Compound; Symmetry; Case; Method; Remark; Result
NH3(ads) → NH2(ads) + H(ads) on Rh(111) at a Cl precoverage of 4.0 nm⁻²; -; 1.01 nm² cell; RPBE//rev-vdW-DF2; not checked against measurements; reaction energy (each species adsorbed separately) 0.60 eV
H_i in a-InGaZnO4 (quench rate 270 K/ps); -; 168-atom sample no. 2, Fermi level at the conduction band minimum, against ½H2; DD-PBE0; "a learned potential made the glass; the activation energy is too high, to judge by measurements"; lowest formation energy plus long-range migration barrier (charge +1) 0.71 eV
the reaction MoI4* → MoI3* + I* on Si-terminated tetragonal MoSi2(112); -; -; rev-vdW-DF2; "this method missed its lab check; it probably has a faster way to split; no saddle, as the path falls straight to the products; further bonds break past the saddle; the top lies below the separated reactants or products"; "energy of the proposed path's top above the adsorbed reactant -0.02 eV; energy of the proposed path's top relative to the gas-phase reactant -3.45 eV"
phosphosilicate glass with one P to eight Si (modelled as Si32P4O74); -; reaction Si-O + NH3 → Si-NH2 + H-O of one molecule with one Si-O bond, at one 1.6 Å bond picked as typical, with the attacked Si bonded to 4 O, and the leaving O to 2 Si at an angle of 161° to the bond; r²SCAN+rVV10; "barely checked against measurements; the glass is a bond-switching model; probably about 0.2 eV too low, to judge by coupled cluster on molecules; the attacked bond doesn't fully break"; "transition-state energy (relative to the free gas and the empty glass) 1.95 eV; activation barrier (from the molecule's lowest state beside the bond) 2.38 eV"
clean (100)-oriented TiN surface; -; "reaction [C6H5N]H* + WF6 → [C6H5N]WF5* + HF at a full inhibitor layer of aniline (bound by aniline → C6H6N* + ½ H2; 4.5 per nm²), less one molecule per cell,, 1.78 nm² cell, gas at 10 Pa"; transition-state theory on rev-vdW-DF2//r²SCAN+rVV10; "not checked against measurements; from a constrained structure, not a true saddle; the adsorbed precursor is ionized, so this holds only at about one per cell; the top may be a constrained point on the way into the layer; with estimated vibrations"; log10 of the rate constant of the reaction from the adsorbed state in s⁻¹ (400 °C) 7.7
an isolated pair of neutral Li and V atoms; -; lowest electronic state found, the interaction energy over the bare nuclei's repulsion; scalar-relativistic r²SCAN; "not checked against measurements; r2SCAN's free V atom has a configuration that isn't the lowest in CCSD(T)"; "screening function (1.1 Å apart) 0.0130; screening function (1.2 Å apart) 0.00945; screening function (1.3 Å apart) 0.00701; screening function (1.4 Å apart) 0.00507; screening function (1.5 Å apart) 0.00364; screening function (1.6 Å apart) 0.00255"
cubic diamond (C); -; substitutional hydrogen atom, charge -1, 2 unpaired electrons, H relaxed off the site, no free-carrier scattering, 1e20 defects/cm³; r²SCAN + T-matrix and Boltzmann transport; "this method missed its lab check on dopants that give free carriers; leaves out scattering by the defect's spin or reorientation"; "mean phonon-defect scattering rate from the force-constant change alone (4 THz) 0.37 ns⁻¹; mean phonon-defect scattering rate from the force-constant change alone (6 THz) 2.4 ns⁻¹; mean phonon-defect scattering rate from the force-constant change alone (8 THz) 18 ns⁻¹; mean phonon-defect scattering rate from the force-constant change alone (12 THz) 72 ns⁻¹; mean phonon-defect scattering rate from the force-constant change alone (16 THz) 170 ns⁻¹; mean phonon-defect scattering rate from the force-constant change alone (24 THz) 100 ns⁻¹"
hexagonal BN; -; carbon substituting for nitrogen; DD-RSH-CAM; this method missed its lab check on levels; emission width at 300 K (electron capture at charge 0) 0.66 eV
α-quartz O2Si; P3221, trigonal; carbon substituting for oxygen paired with boron substituting for silicon, charge 0, C1 symmetry, local vibrational mode: the 3rd highest of 3, in a phonon gap; DFT (r2SCAN); "its lab check passed, but had no case like this; may lie within the host's longitudinal optical band"; "isotope shift of the harmonic wavenumber (¹⁰B in place of ¹¹B at the defect's B) 5.8 cm-1; isotope shift of the harmonic wavenumber (¹³C in place of ¹²C at the defect's C) -0.7 cm-1"
polar orthorhombic (Pca21) HfO2 with N on 3.12% of the anion sites and F on 3.12% of the anion sites; -; stress-free, Hf32O60N2F2 cell; r²SCAN+rVV10; not checked against measurements; "Hill bulk modulus 231 GPa; Hill shear modulus 119 GPa"
pair of neutral O and La atoms in vacuum; -; lowest electronic state found, relative to the separate atoms; scalar-relativistic Hartree-Fock; not checked against measurements; "interaction energy (1.2 Å apart) 17.43 eV; interaction energy (1.3 Å apart) 7.439 eV; interaction energy (1.4 Å apart) 1.627 eV; interaction energy (1.5 Å apart) -1.707 eV"
bare Ru(0001); -; "HfCl4 adsorbed on a full inhibitor layer of iodoethane (bound by EtI → C2H4* + I* + ½ H2; 2.5 per nm²), less one molecule per cell,, 1.57 nm² cell"; transition-state theory on optB88-vdW//r²SCAN+rVV10; "not checked against measurements; with estimated vibrations"; "Arrhenius activation energy of molecular desorption (250 °C) 2.24 eV; log10 of the rate constant of molecular desorption in s⁻¹ (150 °C) -9.1; log10 of the rate constant of molecular desorption in s⁻¹ (250 °C) -4.0; log10 of the rate constant of molecular desorption in s⁻¹ (350 °C) -0.5"
Si(001)-(2×1) slab with the remaining surface sites passivated by hydrogen; -; band of the twist of SiH2 bonded to C and Cl (one mode per cell) at the reacting site after the step SiH2Cl2(g) → SiH2Cl* + Cl* (at the two atoms of one dimer (bare Si and bare C)), 2.4 nm² cell; DFT-PBEsol; "not checked against measurements; the product may have lower forms; rough, from few k-points"; infrared intensity (per cell, summed over both in-plane directions) 91 km/mol
shorted metal-ferroelectric-metal structure of Pca2_1 Hf0.5Zr0.5O2(001) with Mo(110) as top and bottom electrodes; -; 8 cation planes thick, ordered alloy, bcc Mo strained to fit the film, abrupt single-domain model, polarization counted from cubic fluorite, with 1/2 F added for each outermost cation at its top interface, polarized away from the top interface, at the interface that the polarization points away from; r²SCAN+rVV10; not checked against measurements; greatest height of the film's O beyond its outermost cations 1.78 Å
substitutional fluorine impurity (F_O) in amorphous In2O3; -; at an O site originally bonded to In at 2.12 Å, In at 2.15 Å, In at 2.17 Å, In at 2.47 Å; hybrid DFT (HSE06); "a learned potential made the glass; not checked against measurements; one site in one model"; "reaction energy of filling the O vacancy (negative if favourable) (from ½F2, charge 0 when empty and +1 when filled, Fermi level at the conduction band minimum) -4.69 eV; reaction energy of filling the O vacancy (negative if favourable) (from ½F2, charge +2 when empty and +1 when filled, Fermi level at the conduction band minimum) -3.91 eV"
bare (110) face of molybdenum; -; "reaction C6H9* + H2O → hexyne + OH* at a full inhibitor layer of 3-hexyne (bound by hexyne → C6H9* + ½ H2; 3.3 per nm²), 1.54 nm² cell, gas at 10 Pa"; transition-state theory on optB88-vdW//r²SCAN+rVV10; "r2SCAN+rVV10 missed its lab check on layers' densities and losses; the loss may only thin the layer"; "log10 of the net rate per site in s⁻¹, ignoring competing reactions (150 °C) -3.4; log10 of the net rate per site in s⁻¹, ignoring competing reactions (250 °C) -1.2; log10 of the net rate per site in s⁻¹, ignoring competing reactions (350 °C) 0.2; log10 of the net rate per site in s⁻¹, ignoring competing reactions (450 °C) 0.9"
cubic Au; Fm-3m, cubic; Cu_Au at the ISF on the (111) plane; PBEsol on rescaled r²SCAN geometries (VASP); not checked against measurements; "segregation energy (on the site nearest the fault plane, negative if bound) 0.028 eV; segregation energy (on the lowest site near the fault, negative if bound) 0.001 eV"
the gas-phase ion-pair formation e⁻ + C2F3 → CF2C⁺ + F⁻ + e⁻; -; parent molecule: trifluorovinyl radical; PBE0-D3(BJ)//ωB97X-D3(BJ); not checked against measurements; thermochemical threshold energy at 0 K 12.21 eV
gas-phase reaction NiCp2 + H2 → NiCpH + CpH; -; -; transition-state theory on ωB97M-V//PBE0-D3(BJ); "not checked against measurements; oxidative addition wasn't searched"; "log10 of the rate per molecule in s⁻¹ under 100 Pa of the co-reactant (200 °C) -12.9; log10 of the rate per molecule in s⁻¹ under 100 Pa of the co-reactant (300 °C) -9.7; log10 of the rate per molecule in s⁻¹ under 100 Pa of the co-reactant (400 °C) -7.6"
ZrN; Fm-3m; in shear on (001) along [110], other stresses relaxed; RPBE; the same calculation in r2SCAN missed its lab check; ideal shear strength (first peak of the true stress) 26.8 GPa
the gas-phase reaction Zr(NMe2)3(NEt2) → ZrH(NMe2)3 + EtN=CHMe; -; -; CCSD(T)//PBE0-D3(BJ); "not checked against measurements; the saddle lies below the separated products"; activation enthalpy at 298 K (one step) 152.6 kJ/mol
aqueous conversion of [Ru(C4H5O6)(H2O)4]²⁺ (octahedral, doublet, ligand bound by 1 alcohol O and 1 carboxyl O, protonated at alcohol O and carboxyl O ×2) to [Ru(C4H5O6)(H2O)4]²⁺ (octahedral, doublet, ligand bound by 1 alcohol OH and 1 carboxyl O, protonated at alcohol O, carboxyl O and coordinated alcohol O); -; ligand, in any protonation state: L-tartrate; r²SCAN-D4/SMD//B3LYP-D4 with no outer waters; not checked against measurements; standard Gibbs energy change at 25 °C 11.9 kJ/mol
gas-phase reaction CH3CH2CH2N(CH3)CH3 → HN(CH3)2 + CH3CHCH2; -; -; PBE0-D3(BJ); -; "magnitude of the transition state's imaginary frequency 879 cm-1; C-H distance in the transition state (breaking bond) 1.768 Å; C-N distance in the transition state (breaking bond) 1.568 Å; N-H distance in the transition state (forming bond) 1.13 Å"
alpha-Cr2Ti; -; -; PBEsol + Boltzmann transport; the same calculation in r2SCAN missed its lab check; "phonon-limited resistivity at 295 K 14.6 μΩ cm; phonon-limited resistivity at 373 K 19.4 μΩ cm; phonon-limited resistivity at 673 K 37.5 μΩ cm"